Within optPBE-vdW, a Zr-for-Hf substitution in AlHf4P in I422, tetragonal (1 in 16) is found to have a N(E) within ~0.4 eV of E_F of 0.505 states/eV per atom. Within r2SCAN+rVV10, sudovikovite (PtSe2) (remark: doubtful: the average over energy may be far from the value at the Fermi level itself, and can even change the other way) is found to have a N(E) within ~0.4 eV of E_F of 0.196 states/eV per atom. Within BEEF-vdW, Ge4MgPd3Sr2 in P-4m2, tetragonal is found to have a N(E) within ~0.4 eV of E_F of 0.486 states/eV per atom. Within r²SCAN, a neutral Ge vacancy (next to 3 Ir) in Mg4IrPdGe2 in P-6m2 (32-atom cell) is found to have a N(E) within ~0.4 eV of E_F of 0.293 states/eV per atom. K3O9ScTa2 in P-3m1, trigonal was studied in r²SCAN, where its N(E) within ~0.4 eV of E_F equals 0.561 states/eV per atom. Neutral Co on the Ti site (site 3 of 3) in Al5CoTaTi3 in P4mm, tetragonal (40-atom cell) was studied in PBEsol, where its N(E) within ~0.4 eV of E_F equals 0.721 states/eV per atom, its spin polarisation in the vicinity of the Fermi level equals -2.52 % and its maximum local spin moment equals 1.289 Bohr magnetons. In substituting for Cu in L10 AuCu in P4/mmm (1 in 16) was studied in r²SCAN, where its N(E) within ~0.4 eV of E_F equals 0.289 states/eV per atom. Within HSE06, Au5GaSn4 in P1, triclinic is found to have a N(E) within ~0.4 eV of E_F of 0.344 states/eV per atom. Within PBEsol, Cu substituting for Au (next to 4 Au, 6 Pd and 2 Sc) in Sc2Pd5Au5 in C2/m (1 in 15) is found to have a N(E) within ~0.4 eV of E_F of 0.321 states/eV per atom. Within BEEF-vdW, an Ag-for-Zr substitution in Co2Si2Zr in I4/mmm, tetragonal (1 in 5) is found to have a N(E) within ~0.4 eV of E_F of 0.568 states/eV per atom. Within PBEsol, a neutral Sc vacancy (next to 7 Ag, 1 Bi and 6 Sc) in Ag5BiSc6 in Immm, orthorhombic (24-atom cell) (remark: doubtful: it relaxed to a cell whose proportions differ from the given one's by over 8%) is found to have a N(E) within ~0.4 eV of E_F of 0.890 states/eV per atom. Within LDA, ordered WVS2.5Te1.5 in P3m1, trigonal is found to have a N(E) within ~0.4 eV of E_F of 0.452 states/eV per atom, a spin polarisation in the vicinity of the Fermi level of -8.28 % and a maximum local spin moment of 0.470 Bohr magnetons. Within revTPSS, HfMn3NbTi in I4/mmm, tetragonal is found to have a N(E) within ~0.4 eV of E_F of 0.851 states/eV per atom, a spin polarisation in the vicinity of the Fermi level of -38.28 % and a maximum local spin moment of 1.718 Bohr magnetons. SrCu4As2 in P42/mnm was studied in r2SCAN+D3(BJ), where its N(E) within ~0.4 eV of E_F equals 0.220 states/eV per atom. A neutral Nb vacancy in NbTe4W in P-3m1, trigonal (48-atom cell) was studied in HSE06 (remark: doubtful: the cells may differ in a second way, such as a distortion that only some of them made, so their differences needn't come from the stated change), where its N(E) within ~0.4 eV of E_F equals 0.310 states/eV per atom. Within LDA, Ge4Ru3W in R3, rhombohedral is found to have a N(E) within ~0.4 eV of E_F of 0.630 states/eV per atom.